Calculated properties

Na2ZnSnS4 (I-42m) was studied in PBEsol, where its C13 equals 29.48 GPa, its C33 equals 68.67 GPa, its C44 equals 2.81 GPa and its ν (Hill average) equals 0.408.

GaAl4As4Sb (I-4m2) was studied in PBEsol, where its C13 equals 50.17 GPa, its C33 equals 100.4 GPa, its C44 equals 46.99 GPa, its ν (Hill average) equals 0.267, its empirically predicted hardness HV equals 5.590 GPa and its longitudinal sound speed in the polycrystalline material equals 5.310 km/s.

Within PBEsol, ScInN2 (R-3m) is found to have a C13 of 102.0 GPa, a C33 of 359.7 GPa, a C44 of 85.13 GPa, a ν (Hill average) of 0.264, a longitudinal sound speed in the polycrystalline material of 7.213 km/s and a vt (polycrystal) of 4.085 km/s.

CsRhS2 (R-3m) was studied in PBEsol, where its C13 equals 42.89 GPa, its C33 equals 99.61 GPa, its C44 equals 38.72 GPa, its ν (Hill average) equals 0.268, its longitudinal sound speed in the polycrystalline material equals 4.661 km/s and its vt (polycrystal) equals 2.625 km/s.

Within PBEsol, SrNiH₆ (R3̄m) is found to have a C13 of 25.57 GPa, a C33 of 63.65 GPa, a C44 of 24.63 GPa, a ν (Hill average) of 0.240, a longitudinal sound speed in the polycrystalline material of 4.618 km/s and a vt (polycrystal) of 2.702 km/s.

Within PBEsol, In₆GaP₇ (R3m) is found to have a C13 of 38.85 GPa, a C33 of 131.0 GPa, a C44 of 29.79 GPa, a ν (Hill average) of 0.288, an empirically predicted hardness HV of 5.106 GPa and a longitudinal sound speed in the polycrystalline material of 4.915 km/s.

Al4As3Sb (P3m1) was studied in PBEsol, where its C13 equals 33.44 GPa, its C33 equals 136.6 GPa, its C44 equals 27.88 GPa, its ν (Hill average) equals 0.276, its empirically predicted hardness HV equals 5.252 GPa and its longitudinal sound speed in the polycrystalline material equals 5.385 km/s.

Ta3In (P4/mmm) was studied in optB88-vdW, where its C13 equals 117.3 GPa, its C33 equals 192.7 GPa, its C44 equals 92.34 GPa, its ν (Hill average) equals 0.301, its longitudinal sound speed in the polycrystalline material equals 4.172 km/s and its vt (polycrystal) equals 2.227 km/s.